Formula, Case, Theory, Shortest bond from adsorbate C to surface W [angstrom]
phenol adsorbed on bare W(110), molecularly adsorbed at 0.88 per nm², rev-vdW-DF2, 2.20